Calculated properties

crystal	space group	method	net moment [μB/atom]
Co3Ge7	Im-3m	r2SCAN	0.0